Calculated properties

Formula; Case; Theory; Remark; Isotropic hyperfine coupling constant of ¹⁷⁷Hf [MHz]; Axial part (A∥ − A_iso)/2 of the ¹⁷⁷Hf hyperfine tensor [MHz]
ferroelectric orthorhombic hafnia; Y substituting for Hf, charge +1, spin 1, about C1 symmetry, nucleus: Hf with 7 O at 2.05 to 2.21 Å, 4.2 Å from the atom with the most spin; hybrid DFT (HSE06); "a lower, rearranged state exists; the defect's images may have set the spin's place; the electron may be partly the host's own; the isotropic part lacks core polarization"; -11.3; 0.36